First-principles data

| crystal | space group | theory | net magnetic moment [μB/atom] |
|---|---|---|---|
| Ni<sub>5</sub>W<sub>2</sub>O<sub>12</sub> | P-31m | r2SCAN+U | 0.00 |
| Sc5ZnGa | R3m | r²SCAN | 0.00 |
| Ag<sub>4</sub>SiO<sub>4</sub> | P4<sub>2</sub>/n | GGA-PBE | 0.00 |
| Fr<sub>2</sub>SnAs<sub>2</sub> | Ibam | r²SCAN | 0.00 |